Relaxed structures from a DFT study of SiHI2 adsorbed on Ni-terminated δ-Ni2Si(100) (axes b < a < c) precovered with 5.7 Cl per nm²

They can include metastable forms and reference structures, such as a clean host or a free molecule. Learned potentials proposed many of the starting structures, and made any amorphous part.

A slab (Cl6HI2Ni48Si25), relaxed in rev-vdW-DF2 with the first 32 atoms held:
82
Lattice="10.2355 0 0 -0.551 10.2207 0 0 0 25" pbc="T T F"
Ni 0.311 1.679 6
Ni 7.85 4.234 6
Ni 5.154 6.789 6
Ni 2.457 9.344 6
Ni 4.737 0.949 6.646
Ni 2.041 3.504 6.646
Ni 9.58 6.059 6.646
Ni 6.883 8.614 6.646
Si 9.008 0.055 6.872
Si 6.311 2.61 6.872
Si 3.615 5.165 6.872
Si 0.918 7.72 6.872
Si 2.542 1.332 7.232
Si -0.155 3.887 7.232
Si 7.384 6.443 7.232
Si 4.687 8.998 7.232
Ni 8.507 2.226 7.459
Ni 5.81 4.782 7.459
Ni 3.114 7.337 7.459
Ni 0.417 9.892 7.459
Ni 6.777 0.401 8.104
Ni 4.081 2.956 8.104
Ni 1.384 5.511 8.104
Ni 8.923 8.067 8.104
Ni 0.762 2.154 8.508
Ni 8.3 4.709 8.508
Ni 5.604 7.264 8.508
Ni 2.907 9.819 8.508
Ni 9.268 0.329 9.154
Ni 6.571 2.884 9.154
Ni 3.874 5.439 9.154
Ni 1.178 7.994 9.154
Si 4.987 1.216 9.293
Si 2.293 3.768 9.3
Si 9.83 6.32 9.28
Si 7.13 8.874 9.27
Si 8.761 2.498 9.73
Si 6.057 5.021 9.786
Si 3.357 7.605 9.772
Si 0.66 10.153 9.766
Ni 2.784 1.589 9.912
Ni 0.091 4.148 9.908
Ni 7.624 6.685 9.884
Ni 4.938 9.269 9.904
Ni 9.349 8.496 10.537
Ni 7.213 0.897 10.571
Ni 4.521 3.382 10.566
Ni 1.796 5.976 10.556
Ni 0.318 1.714 11.061
Ni 7.879 4.208 11.113
Ni 5.165 6.8 11.059
Ni 2.463 9.381 11.087
Ni 4.731 0.929 11.538
Ni 2.009 3.478 11.545
Ni 9.553 6.051 11.521
Ni 6.849 8.557 11.498
Si 8.4 10.213 11.824
Si 3.567 5.117 11.889
Si 0.861 7.695 11.945
Si 6.286 2.541 12.035
Si 7.334 6.373 12.222
Si 4.634 8.936 12.228
Si 2.512 1.294 12.265
Si -0.185 3.894 12.257
Ni 5.76 4.733 12.368
Ni 3.074 7.293 12.366
Ni 0.35 9.867 12.357
Ni 8.516 2.174 12.492
Ni 6.827 0.36 12.976
Ni 4.09 2.985 13.017
Ni 1.415 5.552 13.006
Ni 8.909 8.076 12.974
H 9.205 2.294 13.957
Cl 7.722 6.774 14.396
Cl 5.017 9.39 14.42
Si 8.307 1.054 14.485
Cl 2.922 1.703 14.457
Cl 5.245 4.285 14.528
Cl 0.207 4.385 14.483
Cl 2.545 6.895 14.524
I -0.4 9.692 14.896
I 7.642 1.773 16.733

A slab (Cl6HI2Ni48Si25), relaxed in rev-vdW-DF2 with the first 32 atoms held:
82
Lattice="10.2355 0 0 -0.551 10.2207 0 0 0 25" pbc="T T F"
Ni 0.311 1.679 6
Ni 7.85 4.234 6
Ni 5.154 6.789 6
Ni 2.457 9.344 6
Ni 4.737 0.949 6.646
Ni 2.041 3.504 6.646
Ni 9.58 6.059 6.646
Ni 6.883 8.614 6.646
Si 9.008 0.055 6.872
Si 6.311 2.61 6.872
Si 3.615 5.165 6.872
Si 0.918 7.72 6.872
Si 2.542 1.332 7.232
Si -0.155 3.887 7.232
Si 7.384 6.443 7.232
Si 4.687 8.998 7.232
Ni 8.507 2.226 7.459
Ni 5.81 4.782 7.459
Ni 3.114 7.337 7.459
Ni 0.417 9.892 7.459
Ni 6.777 0.401 8.104
Ni 4.081 2.956 8.104
Ni 1.384 5.511 8.104
Ni 8.923 8.067 8.104
Ni 0.762 2.154 8.508
Ni 8.3 4.709 8.508
Ni 5.604 7.264 8.508
Ni 2.907 9.819 8.508
Ni 9.268 0.329 9.154
Ni 6.571 2.884 9.154
Ni 3.874 5.439 9.154
Ni 1.178 7.994 9.154
Si 4.993 1.218 9.328
Si 2.287 3.773 9.342
Si 7.138 8.875 9.342
Si 9.834 6.328 9.409
Si 8.743 2.467 9.781
Si 6.038 5.03 9.78
Si 3.345 7.584 9.777
Si 0.651 10.136 9.777
Ni 2.789 1.59 9.916
Ni 4.931 9.258 9.916
Ni 0.074 4.146 9.967
Ni 7.63 6.685 9.967
Ni 7.198 0.841 10.585
Ni 4.497 3.4 10.584
Ni 1.813 5.939 10.584
Ni 9.327 8.518 10.584
Ni 0.389 1.739 10.978
Ni 7.874 4.258 10.984
Ni 5.21 6.869 10.978
Ni 2.534 9.426 10.982
Ni 4.726 0.937 11.582
Ni 2.033 3.456 11.605
Ni 6.835 8.604 11.605
Ni 9.484 5.958 11.721
Si 0.883 7.683 11.932
Si 6.271 2.567 12.077
Si 3.536 5.098 12.092
Si 8.394 10.193 12.093
Ni 8.504 2.181 12.229
Ni 5.766 4.776 12.228
Ni 3.089 7.309 12.224
Ni 0.39 9.866 12.224
Si 2.592 1.352 12.314
Si 4.704 9.049 12.314
Si -0.083 3.823 12.353
Si 7.316 6.511 12.352
Ni 6.79 0.445 12.996
Ni 4.124 2.972 12.996
Ni 1.341 5.553 12.99
Ni 8.967 8.025 12.991
Cl 1.823 0.486 14.17
Cl 9.394 2.826 14.218
Cl 6.362 5.701 14.218
Si 9.77 6.258 14.248
Cl 3.881 8.234 14.17
H 8.881 5.321 14.96
Cl 6.777 0.457 15.103
Cl 4.14 2.958 15.102
I 1.744 5.582 15.484
I 8.976 8.429 15.484

A slab (Cl6HI2Ni48Si25), relaxed in rev-vdW-DF2 with the first 32 atoms held:
82
Lattice="10.2355 0 0 -0.551 10.2207 0 0 0 25" pbc="T T F"
Ni 0.311 1.679 6
Ni 7.85 4.234 6
Ni 5.154 6.789 6
Ni 2.457 9.344 6
Ni 4.737 0.949 6.646
Ni 2.041 3.504 6.646
Ni 9.58 6.059 6.646
Ni 6.883 8.614 6.646
Si 9.008 0.055 6.872
Si 6.311 2.61 6.872
Si 3.615 5.165 6.872
Si 0.918 7.72 6.872
Si 2.542 1.332 7.232
Si -0.155 3.887 7.232
Si 7.384 6.443 7.232
Si 4.687 8.998 7.232
Ni 8.507 2.226 7.459
Ni 5.81 4.782 7.459
Ni 3.114 7.337 7.459
Ni 0.417 9.892 7.459
Ni 6.777 0.401 8.104
Ni 4.081 2.956 8.104
Ni 1.384 5.511 8.104
Ni 8.923 8.067 8.104
Ni 0.762 2.154 8.508
Ni 8.3 4.709 8.508
Ni 5.604 7.264 8.508
Ni 2.907 9.819 8.508
Ni 9.268 0.329 9.154
Ni 6.571 2.884 9.154
Ni 3.874 5.439 9.154
Ni 1.178 7.994 9.154
Si 4.986 1.207 9.279
Si 2.297 3.765 9.287
Si 9.826 6.329 9.293
Si 7.127 8.877 9.284
Si 8.759 2.493 9.764
Si 6.045 5.05 9.779
Si 3.356 7.593 9.754
Si 0.672 10.14 9.776
Ni 2.791 1.582 9.906
Ni 0.098 4.153 9.874
Ni 7.62 6.707 9.908
Ni 4.925 9.249 9.92
Ni 7.211 0.859 10.539
Ni 4.5 3.416 10.554
Ni 1.807 5.951 10.558
Ni 9.357 8.513 10.557
Ni 0.338 1.693 11.043
Ni 7.873 4.264 11.042
Ni 5.151 6.815 11.11
Ni 2.48 9.343 11.112
Ni 4.738 0.917 11.518
Ni 2.046 3.449 11.525
Ni 9.529 6.064 11.534
Ni 6.844 8.619 11.527
Si 8.97 0.04 11.871
Si 6.297 2.575 11.865
Si 3.552 5.109 12.009
Si 0.874 7.655 11.983
Si -0.15 3.886 12.164
Si 2.519 1.271 12.255
Si 7.325 6.425 12.255
Si 4.638 8.956 12.293
Ni 8.52 2.243 12.411
Ni 5.776 4.738 12.36
Ni 3.061 7.274 12.415
Ni 0.373 9.85 12.375
Ni 6.837 0.486 12.989
Ni 4.109 2.942 12.991
Ni 1.377 5.482 12.978
Ni 8.906 8.113 13.001
Cl 2.889 1.656 14.424
Cl 7.653 6.852 14.42
Cl 5.07 9.5 14.432
Cl 8.055 1.748 14.517
Cl 5.475 4.003 14.467
Cl -0.33 9.539 14.498
Si 2.365 6.895 14.585
H 1.543 7.996 15.152
I 0.658 4.896 15.313
I 4.083 6.61 16.344

A slab (Cl6HI2Ni48Si25), relaxed in rev-vdW-DF2 with the first 32 atoms held:
82
Lattice="10.2355 0 0 -0.551 10.2207 0 0 0 25" pbc="T T F"
Ni 0.311 1.679 6
Ni 7.85 4.234 6
Ni 5.154 6.789 6
Ni 2.457 9.344 6
Ni 4.737 0.949 6.646
Ni 2.041 3.504 6.646
Ni 9.58 6.059 6.646
Ni 6.883 8.614 6.646
Si 9.008 0.055 6.872
Si 6.311 2.61 6.872
Si 3.615 5.165 6.872
Si 0.918 7.72 6.872
Si 2.542 1.332 7.232
Si -0.155 3.887 7.232
Si 7.384 6.443 7.232
Si 4.687 8.998 7.232
Ni 8.507 2.226 7.459
Ni 5.81 4.782 7.459
Ni 3.114 7.337 7.459
Ni 0.417 9.892 7.459
Ni 6.777 0.401 8.104
Ni 4.081 2.956 8.104
Ni 1.384 5.511 8.104
Ni 8.923 8.067 8.104
Ni 0.762 2.154 8.508
Ni 8.3 4.709 8.508
Ni 5.604 7.264 8.508
Ni 2.907 9.819 8.508
Ni 9.268 0.329 9.154
Ni 6.571 2.884 9.154
Ni 3.874 5.439 9.154
Ni 1.178 7.994 9.154
Si 4.987 1.212 9.291
Si 2.28 3.771 9.317
Si 7.131 8.876 9.291
Si 9.837 6.318 9.424
Si 8.762 2.488 9.773
Si 6.051 5.038 9.753
Si 3.362 7.6 9.763
Si 0.649 10.138 9.763
Ni 2.784 1.593 9.89
Ni 7.638 6.699 9.936
Ni 4.929 9.259 9.929
Ni 0.077 4.141 10.015
Ni 7.213 0.855 10.548
Ni 4.519 3.417 10.569
Ni 1.832 5.932 10.556
Ni 9.329 8.512 10.582
Ni 0.405 1.688 11.046
Ni 7.854 4.312 11.002
Ni 5.228 6.806 11.014
Ni 2.495 9.443 11.014
Ni 4.698 0.979 11.538
Ni 6.856 8.634 11.528
Ni 2.104 3.435 11.579
Ni 9.511 5.996 11.797
Si 0.92 7.693 11.79
Si 6.299 2.578 11.925
Si 8.965 0.045 11.996
Si 3.609 5.134 11.973
Ni 8.515 2.244 12.214
Ni 3.11 7.334 12.203
Si 2.51 1.265 12.289
Si 7.256 6.45 12.279
Si 4.71 9.1 12.298
Si -0.016 3.839 12.379
Ni 5.788 4.741 12.418
Ni 0.376 9.815 12.366
Ni 6.795 0.494 12.943
Ni 1.46 5.517 12.953
Ni 8.815 8.092 13.044
Ni 4.17 2.966 13.059
Cl 9.352 2.979 14.242
Si -0.171 6.416 14.165
Cl 3.872 8.291 14.158
Cl 7.099 7.311 14.386
Cl 2.948 1.658 14.453
Cl 5.476 4.147 14.553
I 0.169 9.015 14.918
Cl 6.765 0.541 15.05
H 9.222 5.86 15.253
I 2.055 5.383 15.4

A slab (Cl6HI2Ni48Si25), relaxed in rev-vdW-DF2 with the first 32 atoms held:
82
Lattice="10.2355 0 0 -0.551 10.2207 0 0 0 25" pbc="T T F"
Ni 0.311 1.679 6
Ni 7.85 4.234 6
Ni 5.154 6.789 6
Ni 2.457 9.344 6
Ni 4.737 0.949 6.646
Ni 2.041 3.504 6.646
Ni 9.58 6.059 6.646
Ni 6.883 8.614 6.646
Si 9.008 0.055 6.872
Si 6.311 2.61 6.872
Si 3.615 5.165 6.872
Si 0.918 7.72 6.872
Si 2.542 1.332 7.232
Si -0.155 3.887 7.232
Si 7.384 6.443 7.232
Si 4.687 8.998 7.232
Ni 8.507 2.226 7.459
Ni 5.81 4.782 7.459
Ni 3.114 7.337 7.459
Ni 0.417 9.892 7.459
Ni 6.777 0.401 8.104
Ni 4.081 2.956 8.104
Ni 1.384 5.511 8.104
Ni 8.923 8.067 8.104
Ni 0.762 2.154 8.508
Ni 8.3 4.709 8.508
Ni 5.604 7.264 8.508
Ni 2.907 9.819 8.508
Ni 9.268 0.329 9.154
Ni 6.571 2.884 9.154
Ni 3.874 5.439 9.154
Ni 1.178 7.994 9.154
Si 4.984 1.212 9.292
Si 2.289 3.761 9.288
Si 9.825 6.318 9.288
Si 7.132 8.88 9.296
Si 0.665 10.159 9.747
Si 8.755 2.479 9.779
Si 6.054 5.046 9.771
Si 3.367 7.597 9.766
Ni 2.783 1.59 9.921
Ni 0.087 4.137 9.899
Ni 7.629 6.709 9.899
Ni 4.939 9.261 9.911
Ni 1.82 5.934 10.533
Ni 7.228 0.838 10.561
Ni 4.492 3.418 10.554
Ni 9.338 8.54 10.563
Ni 2.512 9.391 11.037
Ni 0.344 1.694 11.091
Ni 7.875 4.267 11.057
Ni 5.196 6.832 11.074
Ni 4.714 0.945 11.539
Ni 2.026 3.495 11.538
Ni 9.545 6.033 11.534
Ni 6.904 8.617 11.55
Si 0.893 7.676 11.773
Si 6.28 2.578 11.871
Si 3.571 5.138 11.937
Si 8.999 0.026 12.006
Si -0.183 3.857 12.245
Si 7.324 6.391 12.229
Si 2.502 1.317 12.295
Ni 3.087 7.318 12.326
Si 4.683 8.988 12.263
Ni 0.426 9.838 12.349
Ni 8.475 2.213 12.367
Ni 5.771 4.733 12.362
Ni 6.801 0.484 13.011
Ni 4.108 2.99 13.012
Ni 1.401 5.558 12.978
Ni 8.958 8.051 13.043
H -0.36 7.615 14.322
Cl 0.21 4.279 14.419
Cl 7.399 7.015 14.386
Si 0.497 8.977 14.381
Cl 5.018 9.515 14.449
Cl 8.007 1.74 14.521
Cl 2.897 1.78 14.477
Cl 5.258 4.299 14.522
I 2.462 7.184 14.855
I -0.036 9.861 16.617
